Computed values

B2GP-PLYP-D3(BJ)//ωB97X-D3(BJ) predicts that the gas-phase dissociation AlFBr → AlBr + F (remark: not checked against measurements) has a bond dissociation energy at 0 K of 4.65 eV. PBE0-D3(BJ)//ωB97X-D3(BJ) gives the gas-phase dissociation BMe2(NCO) → BMe2 + NCO (remark: not checked against measurements) a bond dissociation energy at 0 K of 5.79 eV. PBE0-D3(BJ)//ωB97X-D3(BJ) gives the removal of one bromine atom from an isolated SF4Br molecule to leave SF4 (remark: not checked against measurements; a species has a lower, rearranged form; the neutral has a lower form) a bond dissociation energy at 0 K of -0.52 eV. CCSD(T)//ωB97X-D3(BJ) gives the removal of one chlorine atom from an isolated MoF4Cl molecule to leave MoF4 (remark: not checked against measurements; some of this molecule's thresholds have a large triples correction) a bond dissociation energy at 0 K of 2.65 eV. PBE0-D3(BJ)//ωB97X-D3(BJ) predicts that the gas-phase dissociation AlF3(py) → AlF3 + pyridine (py: pyridine) (remark: not checked against measurements) has a bond dissociation energy at 0 K of 1.85 eV. B2GP-PLYP-D3(BJ)//ωB97X-D3(BJ) predicts that the removal of one fluorine atom from an isolated BiF4 molecule to leave BiF3 (remark: not checked against measurements) has a bond dissociation energy at 0 K of 0.88 eV. CCSD(T)//ωB97X-D3(BJ) gives the removal of one iodine atom from an isolated CBr2I molecule to leave CBr2 (remark: not checked against measurements) a bond dissociation energy at 0 K of 1.64 eV. r2SCAN-D4//ωB97X-D3(BJ) predicts that the removal of one chlorine atom from an isolated SiF2ClI molecule to leave SiF2I (remark: not checked against measurements) has a bond dissociation energy at 0 K of 4.66 eV. ωB97M-V//ωB97X-D3(BJ) gives the removal of one chlorine atom from an isolated TeCl(SH) molecule to leave Te(SH) (remark: not checked against measurements) a bond dissociation energy at 0 K of 2.58 eV. ωB97M-V//ωB97X-D3(BJ) gives the removal of one bromine atom from an isolated SiFClBr molecule to leave SiFCl (remark: not checked against measurements) a bond dissociation energy at 0 K of 1.83 eV. ωB97M-V//ωB97X-D3(BJ) predicts that the gas-phase dissociation Sb(NMe2)2 → Sb(NMe2) + NMe2 (remark: not checked against measurements; a ground state's spin is unsure) has a bond dissociation energy at 0 K of 2.07 eV. r2SCAN-D4//ωB97X-D3(BJ) gives the gas-phase dissociation Ca(O2CH)2 → Ca(O2CH) + O2CH (remark: not checked against measurements) a bond dissociation energy at 0 K of 5.51 eV.